{"compound": "Rb2Eu(CO3)2", "space_group": "R-3m", "method": "hybrid DFT (HSE06)", "computed minimum direct band gap [eV]": 2.78}
{"compound": "monoclinic strontium monocarbide", "space_group": "C2/m", "method": "r2SCAN+rVV10", "electron population outside the atomic regions per formula unit": 0.02}
{"compound": "rhombohedral Au₂GeBi", "space_group": "R3̄m", "method": "DFT (r2SCAN)", "reflection dip wavelength λ_dip [nm]": 540, "reflectivity at the dip wavelength [%]": 74}
{"compound": "rhombohedral ZrIn₂CaO₆", "space_group": "R3", "method": "DFT (r2SCAN)", "O 2p orbital occupancy per atom": 5.0, "normalized first moment of the occupied O 2p projected density of states about the VBM [eV]": -1.55}
{"compound": "orthorhombic MnNaFr₂As₂", "space_group": "Ibam", "method": "r2SCAN+rVV10", "g(E_F) [per eV per atom]": 0.20}
{"compound": "rhombohedral Zn₃CdRb₂F₁₂", "space_group": "R3̄m", "method": "hybrid DFT (HSE06)", "maximum absolute local magnetic moment on Zn (atomic-sphere integration) [Bohr magnetons]": 0.19, "maximum absolute local magnetic moment on F (atomic-sphere integration) [Bohr magnetons]": 0.13}
{"compound": "orthorhombic TiBrCl", "space_group": "Pmn2₁", "method": "r2SCAN+U+rVV10", "electron effective mass m* (in-plane) [m_e]": 5.5, "conduction-band density-of-states effective mass [m_e]": 6.9, "conduction band effective density of states N_c at room temperature [cm⁻³]": 4.6e+20, "splitting between the lowest CB and the next like-spin CB [eV]": 0.00, "hole effective mass [m_e]": 14, "intralayer hole effective mass [m_e]": 9.4}
{"compound": "tetragonal RuGdSi", "space_group": "P4/nmm", "method": "DFT (r2SCAN)", "small-sphere absorption in water over the 400–700 nm range [μm²/μm³]": 17, "small-sphere absorption in water over the 700–1350 nm range [μm²/μm³]": 6.7}
{"compound": "rhombohedral KH₃F₄", "space_group": "R3̄c", "method": "DFT (r2SCAN)", "average atomic basin volume of potassium from Bader analysis [Å3]": 19.3, "average atomic basin volume of hydrogen from Bader analysis [Å3]": 0.9, "average atomic basin volume of fluorine from Bader analysis [Å3]": 17.5}
{"compound": "monoclinic C₆H₁₀Cl₂N₄", "space_group": "P2₁/c", "method": "r2SCAN+rVV10", "formation energy relative to the convex hull [meV atom⁻¹]": 154, "crystal binding energy relative to isolated atoms [eV/atom]": 4.44, "crystal density [g cm⁻³]": 1.63}
{"compound": "BaAu2Al3", "space_group": "C2/m", "method": "DFT (r2SCAN)", "color coordinate L*": 81, "a* value": 2, "CIELAB b*": 1, "chroma (C*_ab)": 3}
{"compound": "trigonal OsAlPbO₆", "space_group": "P312", "method": "DFT (r2SCAN)", "Al–O nearest-neighbor distance [Å]": 1.89, "Os–O nearest-neighbor distance [Å]": 1.89, "Pb–O nearest-neighbor distance [Å]": 2.49}
{"compound": "cubic Cr₄FeNiS₈", "space_group": "F4̄3m", "method": "DFT (r2SCAN)", "average atomic basin volume of nickel from Bader analysis [Å3]": 13.4, "average atomic basin volume of iron from Bader analysis [Å3]": 12.4, "average atomic basin volume of chromium from Bader analysis [Å3]": 9.5, "average atomic basin volume of sulfur from Bader analysis [Å3]": 22.2}
{"compound": "C22H38N2O6S2", "space_group": "P-1", "method": "r2SCAN+rVV10", "H–N nearest-neighbor distance [Å]": 1.04, "C–H nearest-neighbor distance [Å]": 1.08, "nearest-neighbour spacing d(C–C) [Å]": 1.37, "O–S nearest-neighbor distance [Å]": 1.46}
{"compound": "monoclinic bismuth diselenide", "space_group": "C2/m", "method": "r2SCAN+rVV10", "electron effective mass m* (in-plane) [m_e]": 0.25, "conduction-band density-of-states effective mass [m_e]": 1.0, "conduction band effective density of states N_c at room temperature [cm⁻³]": 2.6e+19, "gap to the next-higher conduction band [eV]": 0.11, "hole effective mass [m_e]": 0.29, "intralayer hole effective mass [m_e]": 0.20}
{"compound": "tetragonal LaSrSe₂", "space_group": "P4/mmm", "method": "r2SCAN+rVV10", "remark": "metallic, and in good metals electrons carry most of the heat", "B/G": 1.72, "longitudinal elastic wave velocity (v_l) [km s⁻¹]": 4.44, "transverse elastic wave velocity v_t [km s⁻¹]": 2.54, "mean sound velocity v_m [km s⁻¹]": 2.82, "Debye temperature θ_D [K]": 274, "theoretical minimum κ_L [W/(m·K)]": 0.56}
{"compound": "Y6Ge2Te3Se", "space_group": "C2/m", "method": "r2SCAN+rVV10", "small-sphere absorption in water over the 400–700 nm range [μm²/μm³]": 15, "small-sphere absorption in water over the 700–1350 nm range [μm²/μm³]": 9.2}
{"compound": "trigonal Y₃Sb₂Se", "space_group": "P3̄m1", "method": "r2SCAN+rVV10", "average imaginary part of the interband relative permittivity (800–2500 nm)": 4.3}
{"compound": "perovskite MnVO3", "space_group": "Pnma", "method": "hybrid DFT (HSE06)", "computed bandgap [eV]": 1.53}
{"compound": "monoclinic UGaCl₆", "space_group": "C2/m", "method": "r2SCAN+rVV10", "Ga 4s orbital occupancy per atom": 1.9, "normalized first moment of the occupied Ga 4s projected density of states about the VBM [eV]": -2.33, "Ga 4p orbital occupancy per atom": 0.8, "U 6d orbital occupancy per atom": 2.4, "U 5f orbital occupancy per atom": 2.7, "normalized first moment of the occupied U 5f projected density of states about the VBM [eV]": -1.25}
{"compound": "C13H10Br2N2O", "space_group": "P21212", "method": "r2SCAN+rVV10", "H–N nearest-neighbor distance [Å]": 1.02, "C–H nearest-neighbor distance [Å]": 1.08, "C–O nearest-neighbor distance [Å]": 1.24, "nearest-neighbour spacing d(C–C) [Å]": 1.39, "C–Br nearest-neighbor distance [Å]": 1.90}
{"compound": "RbLaMgS3", "space_group": "Cmcm", "method": "r2SCAN+rVV10 shifted to the HSE06 gap", "a-axis refractive index at 589 nm": 2.19, "refractive index at 589 nm for light polarized along b": 2.06, "c-axis refractive index at 589 nm": 2.15}
{"compound": "GeBr2", "space_group": "P21/c", "method": "hybrid DFT (HSE06)", "computed minimum direct band gap [eV]": 3.52, "computed E_g (with SOC) [eV]": 3.44}
{"compound": "orthorhombic Ga₂CoSc", "space_group": "Cmcm", "method": "DFT (r2SCAN)", "color coordinate L*": 76, "a* value": 1, "CIELAB b*": 1, "chroma (C*_ab)": 1}